Formula & System & Functional & Remark & Energy with respect to the monoclinic-phase film [meV per formula unit] \\
\hline
antipolar Pbca phase of Hf$_{0.5}$Zr$_{0.5}$O$_{2}$ with Al substituted on 12.5% of the cation sites and 3.12% of the O sites vacant for charge compensation & coherent with the (001) plane of the polar phase at +2% biaxial strain, in its own most stable orientation, one SQS supercell (Hf$_{14}$Zr$_{14}$Al$_{4}$O$_{62}$) & r2SCAN+rVV10 & not checked against measurements & 83.9 \\
antipolar Pbca phase of ZrO$_{2}$ with Gd substituted on 12.5% of the cation sites and 3.12% of the O sites vacant for charge compensation & coherent with the (001) plane of the polar phase at -2% biaxial strain, in its own most stable orientation, one SQS supercell (Zr$_{28}$Gd$_{4}$O$_{62}$) & r2SCAN & not checked against measurements & -14.8 \\